Crystal & Space group & System & Functional & Result \\
\hline
IrSi₄Ti₃ & #6 & Ge substituting for Si (site 1 of 4), 1-in-16 replacement & PBEsol & cell length a 4.904 Å; cell parameter along the b axis 3.773 Å; lattice parameter c 6.140 Å; average nearest-neighbor distance at the 9-coordinate dopant site 2.582 Å; change in average atomic volume 0.505 % \\
AgAuHg₂ & #25 & -1.5% biaxial strain in the (001) plane, indexed on the ordered cell & PBEsol & cell length a 3.012 Å; cell parameter along the b axis 4.671 Å; lattice parameter c 5.314 Å \\
CrPTi & #189 & Nb substituting for Cr, 1-in-9 replacement & r2SCAN & cell length a 6.440 Å; lattice parameter c 3.256 Å; average nearest-neighbor distance at the 12-coordinate dopant site 2.698 Å; change in average atomic volume 2.473 % \\
BaO₆SbSrV & #216 & La substituting for Sr, 1-in-4 replacement & PBEsol & cell length a 8.020 Å; average nearest-neighbor distance at the 12-coordinate dopant site 2.755 Å; change in average atomic volume 0.753 % \\